First-principles data

With harmonic transition-state theory on optB88-vdW//rev-vdW-DF2, we obtain for AlH(CH3)2* dissociation to AlH(CH3)* + CH3* on Ni-precovered NiAl(110) (Al/Ni termination, 22.4 Ni adatoms nm⁻²) (slab area 0.94 × 10⁻¹⁴ cm² per cell) (remark: the same calculation in rev-vdW-DF2 missed its lab check on clean surfaces' barriers; an adsorbed state may be short-lived; the surface itself rearranges; the program warned about an electronic state; the layer rearranges into a lower form than its reference) a log10 of the reverse rate coefficient in s⁻¹ per surface site at 300 °C, for unit coverages of the reacting species of 6.8. With rev-vdW-DF2//r2SCAN+rVV10, we obtain for the reaction Ga* + 3 F* + 2 Zn(C2H5)2(g) → Ga vacancy + GaF(C2H5)2(g) + 2 ZnF(C2H5)(g) at a top Ga atom (originally bonded to 5 F) on amorphous GaF3 (periodic surface cell, 1.39 nm² in area) (remark: r2SCAN+rVV10 missed its lab check on which materials etch; one site of one small amorphous model) an overall energy of reaction per atom etched of 1.50 eV. With DFT-HSE06, we obtain for a substitutional magnesium atom (MgGe) in germanium-I (Td-symmetric defect with net charge -2, using measured cell parameters) (remark: the cell may be too small) an average distance between the defect Mg and its 4 neighbouring Ge atoms in a supercell of 64 lattice sites sampled at a single k-point of 2.488 Å. With DFT-PBEsol, we obtain for the band of the symmetric Si-H stretch of SiH3 bonded to Ge (one mode per cell) at the reacting site after the step SiH3CH3(g) → SiH3* + CH3* (at the two atoms of one dimer (bare Si and bare Ge)) on Si(001)-(2×1) slab with the remaining surface sites passivated by hydrogen (computational cell 2.4 nm² in area) (remark: the product may have lower forms) a vibrational frequency in the harmonic approximation of 2129 cm⁻¹. With DFT-PBEsol, we obtain for Be-Ge co-doped h-BN-like GaN (4.17% Be, 4.17% Ge of cation sites), constrained to be planar (σ = 0, single SQS configuration, Ga44Be2Ge2N48) (remark: not checked against measurements) a unit-cell edge length a of 3.281 Å and a unit-cell parameter c of 4.751 Å. With optB86b-vdW on r2SCAN geometries, we obtain for silicon interstitial migration in cubic niobium monocarbide (NbC) in Fm-3m (remark: not checked against measurements) an activation energy for migration in three dimensions of 2.91 eV and a highest saddle-point energy along the Si diffusion path relative to bulk Si of 9.05 eV. Calculations on an O atom (bonded to 2 Si at 1.63 to 1.65 Å with an angle of 124°; 2.6 Å from the defect's centre; 5.9 Å into the amorphous SiO2 from the interface) at an O vacancy (charge 0; 3.4 Å into the amorphous SiO2 from the interface) in a stack of SiO2 layer on the (110) surface of silicon with r2SCAN ΔSCF on HSE06 geometries (remark: atoms' shifts narrowly missed their lab check; one small model of the interface) yield an O 1s core-level shift relative to the same atom in the defect-free structure of -0.35 eV. Calculations on *HCHO → *CH2 + *O on the Si/Ti-terminated Ti5Si3(0001) facet with harmonic transition-state theory on rev-vdW-DF2 (remark: this method missed its lab check on barriers; the program warned about an electronic state) yield a log10 of the forward rate constant in s⁻¹ at 200 °C of 7.8, a log10 of the forward rate constant in s⁻¹ at 300 °C of 8.8, a log10 of the forward rate constant in s⁻¹ at 400 °C of 9.4 and a log10 γ at 300 °C, γ = reaction probability per gas-surface collision of 0.0. Calculations on the nitrogen-hydrogen pair (N_O–H_i) in quartz-type germania (charge 0, C1 symmetry, local vibrational mode: the 2nd highest of 3, a bend or wag of H across its bond to N) with RPBE at r2SCAN's lattice yield a vibrational frequency in the harmonic approximation of 1207 cm⁻¹. With HSE06 on r2SCAN geometries, we obtain for an O atom (bonded to 3 Zn; 2.85 Å from the defect) at an O vacancy holding one H (charge +1; as H on metal; the missing O was bonded to 3 Zn; nearest metals Zn at 1.7 Å, Zn at 1.8 Å, Zn at 2.7 Å, Zn at 2.9 Å and Zn at 3.2 Å) in amorphous In-Zn-O with In:Zn = 1:2 (remark: such values missed their lab check; a learned potential made the glass) a ¹⁷O C_Q of 5.37 MHz. With RPBE//rev-vdW-DF2, we obtain for CH3* → CH2* + H* over Al/Ir-terminated IrAl(110) already carrying 7.8 CH3/nm² (slab area 1.02 × 10⁻¹⁴ cm² per cell) (remark: not checked against measurements) a reaction energy with each species adsorbed separately of -0.20 eV. Calculations on an O atom (in C12H10Co2O6; bonded to C, and to Zr of the surface) of reacted dicobalt hexacarbonyl tert-butylacetylene (rearranged) on hydroxylated (-111) face of monoclinic-phase ZrO2 bearing 4.5 bridging OH groups per square nanometer (adsorbate coverage of 0.75 per nm²) with HSE06 ΔSCF on r2SCAN+rVV10 geometries (remark: its lab check passed, but had no case like this; other products may be lower) yield an O 1s binding energy (referenced to the vacuum level of the adsorbate-free surface, calibrated to one measured line) of 536.13 eV and an O 1s relative binding energy (substrate line set to zero) of 1.50 eV.